Calculated properties

MoNi5 (P-62m) by LAK → electronic density of states near the Fermi level (within about 0.2 eV) 1.109 states/eV per atom
AgZnIn2 (R-3m), -1.2% biaxial strain in the (0001) plane by DFT-LDA → electronic density of states near the Fermi level (within about 0.2 eV) 0.310 states/eV per atom, average band velocity magnitude at EF 9.645 10⁵ m/s
FeCoPI, isolated sheet by optB88-vdW (remark: doubtful) → electronic density of states near the Fermi level (within about 0.2 eV) 0.776 states/eV per atom
Co6CuAg (Pmm2) by r²SCAN → electronic density of states near the Fermi level (within about 0.2 eV) 0.669 states/eV per atom, spin polarization near the Fermi level -57.86 %, largest single-site spin moment (m_max) 2.041 Bohr magnetons
NbRhCu4 (F-43m) by DFT-LDA → electronic density of states near the Fermi level (within about 0.2 eV) 0.330 states/eV per atom
CrCu2ZnN (P4/mmm) by PBEsol+SOC → electronic density of states near the Fermi level (within about 0.2 eV) 0.507 states/eV per atom, largest single-site spin moment (m_max) 1.427 Bohr magnetons, maximum absolute local orbital moment 0.010 Bohr magnetons
In4SbSe3 (I4/mmm), +0.5% (001) biaxial strain by MS-PBEl → electronic density of states near the Fermi level (within about 0.2 eV) 0.361 states/eV per atom
BaRh2Sn (R-3m) by r²SCAN → electronic density of states near the Fermi level (within about 0.2 eV) 0.684 states/eV per atom, average band velocity magnitude at EF 4.475 10⁵ m/s
Y3PdIn5 (P-62m) by r²SCAN → electronic density of states near the Fermi level (within about 0.2 eV) 0.289 states/eV per atom, Voigt–Reuss–Hill shear modulus 48.25 GPa, Young's modulus (Voigt–Reuss–Hill average) 119.6 GPa, elastic stiffness c11 131.7 GPa, elastic stiffness c12 45.76 GPa, elastic stiffness c13 52.31 GPa
Pt2NiSi3 (R3m), -2% (11-20) biaxial strain by SOGGA → electronic density of states near the Fermi level (within about 0.2 eV) 0.413 states/eV per atom
LuIrSi3 (I4mm) by GGA-PBEsol → electronic density of states near the Fermi level (within about 0.2 eV) 0.275 states/eV per atom
Pt2In (P63/mmc), external pressure of 5 GPa by r²SCAN → electronic density of states near the Fermi level (within about 0.2 eV) 0.257 states/eV per atom
CoCuAl (I4mm) by HSE → electronic density of states near the Fermi level (within about 0.2 eV) 0.272 states/eV per atom, average band velocity magnitude at EF 7.334 10⁵ m/s
ErLuNi2Ga4 (Amm2) by GGA-PBEsol → electronic density of states near the Fermi level (within about 0.2 eV) 1.254 states/eV per atom, spin polarization near the Fermi level -66.37 %, largest single-site spin moment (m_max) 2.597 Bohr magnetons
BaPbAu2As2 (P-3m1), (11-20) plane strained biaxially by +1.6%, remaining dimensions unchanged by HSE → electronic density of states near the Fermi level (within about 0.2 eV) 0.102 states/eV per atom
Ge3S2Te4 (P3m1), +1% biaxial strain in the (0001) plane by MVS → electronic density of states near the Fermi level (within about 0.2 eV) 0.447 states/eV per atom